Computed values

## pristine Co(0001), surface Co atom (bonded to 9 Co, and to Si of the adsorbate; level with the adsorbate-free surface's top heavy atom) beside reacted SiI4 (split into Si (on Co) and 4 × I (on Co)), at a coverage of 1.19/nm²
r2SCAN ΔSCF on r2SCAN+rVV10 geometries results
remark: its lab check passed, but had no case like this; its calibration, in a metal, may not carry over; other products may be lower; about the mean of a spin-split line
Co 2p3/2 core-level binding energy (CLBE, Fermi-level reference, aligned to one measured peak): 778.37 eV